Simulation summary

| Formula | Case | Theory | Remark | Energy of the conduction valley at 0.33 of the way from Γ to Z relative to the band edge (undoped host) [eV] | Change on doping in the energy of the conduction valley at 0.33 of the way from Γ to Z relative to the band edge [eV] |
|---|---|---|---|---|---|
| Si3Ge (P-4m2) doped with carbon to 3.8×10²⁰ cm⁻³ (3.12% of the germanium sites) | ordered alloy, periodically repeated neutral dopants, lattice constants fixed at the undoped r2SCAN values, no SOC | r2SCAN | not checked against measurements | 0.189 | 0.003 |
| Si3Ge (P-4m2) with B on 0.694% of the Si sites (2.5×10²⁰ cm⁻³) | ordered alloy, periodic array of neutral dopants, site beside 4 Si, at the undoped r2SCAN lattice, site symmetry -42m, no spin-orbit coupling | r2SCAN | not checked against measurements; another form is close in energy, and other methods may prefer it | 0.189 | 0.011 |
| Bi-substituted Si3Ge (P-4m2, 4.17% of the Si sublattice, dopant concentration 1.5×10²¹ cm⁻³) | ordered alloy, periodic array of neutral dopants, site beside 2 Si and 2 Ge, at the undoped r2SCAN lattice, site symmetry mm2, no spin-orbit coupling | TASK on r²SCAN geometries | not checked against measurements; another form is close in energy, and other methods may prefer it | 0.254 | -0.109 |
| Si3Ge (P-4m2) doped with antimony to 7.5×10²⁰ cm⁻³ (6.25% of the germanium sites) | ordered alloy, periodically repeated neutral dopants, lattice constants fixed at the undoped r2SCAN values, no SOC | LAK on r²SCAN geometries | not checked against measurements | 0.156 | 0.053 |